- Cu2CdSiS4 (space group Pmn2_1), ε_[010] = +0.75%, uniaxial: SevenNet-0 (machine-learned potential) E_strain 0.205 meV atom⁻¹, tension-positive uniaxial stress 0.445 GPa
- PtSBr2 (space group P21/m), +2% biaxial strain in the (100) plane: vdW-DF-C09 E_strain 3.250 meV atom⁻¹, mean in-plane stress (negative in compression) 1.084 GPa
- Ag4Cl3Br (space group I-42m), +0.75% uniaxial strain along [001]: r2SCAN E_strain 0.008 meV atom⁻¹, tension-positive uniaxial stress 0.012 GPa
- Li3NbO4 (lithium orthoniobate) (space group I4/mmm), +0.75% isotropic strain within the (110) plane: r2SCAN+D3(BJ)-ATM E_strain 0.773 meV atom⁻¹, mean in-plane stress (negative in compression) 1.869 GPa
- BaMg2O3 (space group Immm), -1.5% isotropic strain within the (010) plane: r2SCAN E_strain 4.353 meV atom⁻¹, mean in-plane stress (negative in compression) -3.407 GPa
- LiAuH2 (space group R-3m), +3% axial strain along [0001] at fixed cross-section: WC E_strain 2.528 meV atom⁻¹, tension-positive uniaxial stress 2.888 GPa
- A15 niobium stannide (space group Pm-3n), ε_[111] = -1%, uniaxial: MACE-MPA-0 (machine-learned potential) E_strain 1.001 meV atom⁻¹, tension-positive uniaxial stress -1.698 GPa
- SnGe3Si6 (space group R3m), +2.4% biaxial strain in the (0001) plane: PBEsol E_strain 13.26 meV atom⁻¹, mean in-plane stress (negative in compression) 3.824 GPa
- B2NP (space group P-4m2), +1% isotropic strain within the (001) plane: PET-OMat-S (machine-learned potential) E_strain 2.665 meV atom⁻¹, mean in-plane stress (negative in compression) 4.867 GPa
- Ga2BP3 (space group P3m1), -2.25% isotropic strain within the (0001) plane: r2SCAN E_strain 13.15 meV atom⁻¹, mean in-plane stress (negative in compression) -5.566 GPa
- Mg4SSe2Te (space group P-4m2), ε_[110] = -0.8%, uniaxial: r2SCAN E_strain 0.158 meV atom⁻¹, tension-positive uniaxial stress -0.233 GPa
- rock salt calcium selenide, +1.5% axial strain along [111] at fixed cross-section: PBEsol E_strain 1.491 meV atom⁻¹, tension-positive uniaxial stress 1.307 GPa
- chalcopyrite silver aluminium telluride, -1.6% isotropic strain within the (110) plane: PBEsol E_strain 3.801 meV atom⁻¹, mean in-plane stress (negative in compression) -1.271 GPa
- ferroelectric LN, ε_[0001] = -1.2%, uniaxial: PBEsol E_strain 0.938 meV atom⁻¹, tension-positive uniaxial stress -2.371 GPa
- Na2GeMoN4 (space group I-4), ε_[001] = -0.8%, uniaxial: PET-OMat-S+D3(BJ) (machine-learned potential) E_strain 0.164 meV atom⁻¹, tension-positive uniaxial stress -0.463 GPa
- Ag4Al3 (space group Immm), +1% isotropic strain within the (001) plane: PET-MAD-S 1.6 (machine-learned potential) E_strain 1.068 meV atom⁻¹, mean in-plane stress (negative in compression) 1.060 GPa
- beta-gallia (space group C2/m), -1.5% isotropic strain within the (001) plane: PBEsol E_strain 5.113 meV atom⁻¹, mean in-plane stress (negative in compression) -4.787 GPa
- Fe3Ge (space group Pm-3m), ε_[111] = -2%, uniaxial: SevenNet-0 (machine-learned potential) E_strain 2.918 meV atom⁻¹, tension-positive uniaxial stress -3.924 GPa
- SiGe (space group R-3m), +3% biaxial strain in the (11-20) plane, other dimensions held: PET-OMat-S (machine-learned potential) E_strain 20.73 meV atom⁻¹, mean in-plane stress (negative in compression) 4.714 GPa
- rhombohedral lanthanum gallate, +1.2% isotropic strain within the (0001) plane: PET-OMat-S (machine-learned potential) E_strain 3.635 meV atom⁻¹, mean in-plane stress (negative in compression) 3.917 GPa
- Ruddlesden–Popper Sr3Ti2O7, -1.6% isotropic strain within the (001) plane: r2SCAN+D3(BJ)-ATM E_strain 6.993 meV atom⁻¹, mean in-plane stress (negative in compression) -5.660 GPa
- Cs2AgTaSe4 (space group Fddd), -1% uniaxial strain along [010]: optPBE-vdW E_strain 0.208 meV atom⁻¹, tension-positive uniaxial stress -0.163 GPa
- CoIr3Sb4Te4 (space group R3), +1.2% isotropic strain within the (0001) plane: SCAN+rVV10 E_strain 4.918 meV atom⁻¹, mean in-plane stress (negative in compression) 3.051 GPa
- 3R-copper indium oxide, strained +2.4% in shear between [0001] and [1-100]: SOGGA E_strain 0.403 meV atom⁻¹, shear component of the stress tensor 0.387 GPa